## CuNiSe2 in P-1, (10-1)-oriented surface, no spin
RPBE results
surface energy: 0.19 J/m²

## Ni4Ir in I4/m, (121) surface
DFT (r2SCAN) results
surface energy: 2.13 J/m²

## GeVZr in I4/mmm, (112)-oriented surface
DFT (PBEsol) results
surface energy: 2.10 J/m²

## B2O6Pb3 in C2/m, (001)-oriented surface
DFT (r2SCAN) results
surface energy: 0.10 J/m²

## Nb3Zn3N in Fd-3m, (211) surface
DFT (r2SCAN) results
surface energy: 2.18 J/m²

## Ho2Ir2Zn in Immm, (001)-oriented surface
DFT (r2SCAN) results
surface energy: 1.40 J/m²

## Hf3ScSi4 in Pm, (010)-oriented surface
DFT (r2SCAN) results
surface energy: 1.76 J/m²

## Au3Ca3In in Cmcm, (114)-oriented surface
DFT (r2SCAN) results
surface energy: 0.70 J/m²

## GdI4Na in P2/c, (110)-oriented surface
DFT (r2SCAN) results
surface energy: 0.13 J/m²

## Al4Fe8Tb in I4/mmm, (100)-oriented surface
DFT (r2SCAN) results
surface energy: 1.88 J/m²

## Au4Sc in I4/m, (301)-oriented surface
DFT (r2SCAN) results
surface energy: 1.29 J/m²

## Cd3K2P4Si in P-3m1, (0001)-oriented surface
DFT (r2SCAN) results
surface energy: 0.46 J/m²

## HfNiBi in F-43m, (331) surface, no spin
r2SCAN+rVV10 results
surface energy: 1.11 J/m²

## AsCuHfSi in P4/nmm, (001)-oriented surface
r2SCAN+rVV10 results
surface energy: 1.71 J/m²

## Fe13Mn3 in Amm2, (101)-oriented surface
DFT (r2SCAN) results
surface energy: 2.38 J/m²

## Mn2O4Sc in Imma, (001)-oriented surface
DFT (r2SCAN) results
remark: may be polar
surface energy: 0.97 J/m²

## AsRhTe in P213, (210)-oriented surface
r2SCAN+rVV10 results
remark: may be polar
surface energy: 1.45 J/m²

## Si4W3 in I4/mmm, (110)-oriented surface
r2SCAN+rVV10 results
surface energy: 2.68 J/m²

## Ga2LaRh3 in P6/mmm, (11-20)-oriented surface
DFT (r2SCAN) results
surface energy: 1.66 J/m²

## La2ScSi2 in P4/mbm, (301)-oriented surface
r2SCAN+rVV10 results
surface energy: 1.34 J/m²

## Ag3Ge5P6 in I-43m, (100)-oriented surface
DFT (r2SCAN) results
surface energy: 1.05 J/m²

## A15 SbTa3, (321)-oriented surface
DFT (r2SCAN) results
surface energy: 2.14 J/m²

## Nd2Fe4Rh13 in R3m, (0001) surface
DFT (r2SCAN) results
surface energy: 1.96 J/m²

## Ga3Nb5 in I4/mcm, (411)-oriented surface
DFT (r2SCAN) results
surface energy: 2.29 J/m²

## alpha-CdO4S in Pmn21, (011)-oriented surface
r2SCAN+rVV10 results
surface energy: 0.50 J/m²

## In2OY4 in P21/m, (010)-oriented surface
r2SCAN+rVV10 results
surface energy: 1.23 J/m²

## MnFe8 in I4/mmm, (310) surface
DFT (r2SCAN) results
surface energy: 2.42 J/m²

## HfSbTi in I4/mmm, (116)-oriented surface
DFT (r2SCAN) results
surface energy: 1.54 J/m²

## BaBiNO5 in Cm, (041)-oriented surface
r2SCAN+rVV10 results
surface energy: 0.52 J/m²

## scheelite CeGeO4, (110)-oriented surface
DFT (r2SCAN) results
surface energy: 1.02 J/m²

## B2LaMgNi8 in P6/mmm, (11-20)-oriented surface, no spin
DFT (r2SCAN) results
surface energy: 2.12 J/m²

## Mo8BrF47 in I4mm, (103) surface
r2SCAN+rVV10 results
remark: perhaps lowered by a distortion
surface energy: 0.04 J/m²